First-principles data

crystal, symmetry, system, functional, substitution energy [eV]
trigonal Al3Ga2ScN6, P3m1, "O_N defect (site 4 of 6), 1 in 18", HSE06, -0.46